Calculated properties

## second intermediate in the aqueous cleavage of the Ge-Ge bond of Ge(OH)3-GeH3 (a cluster model of germanium) by OH⁻ with N(CH3)4⁺, 3 further explicit waters, etchant at 1 mol/L, its parts already together, associative path; at this point: with the bond broken and a new group on the center
B3LYP-D4/C-PCM results
Ge-Ge distance (bond to the leaving group): 3.929 Å

## Nb4N3 (I4/mmm), interstitial H, most stable site, H next to 6 Nb, H taken from H2 gas
RPBE on rescaled r²SCAN geometries results
remark: not checked against measurements
solution energy (without zero-point energy): -0.41 eV
solution energy (with zero-point energy from r2SCAN): -0.39 eV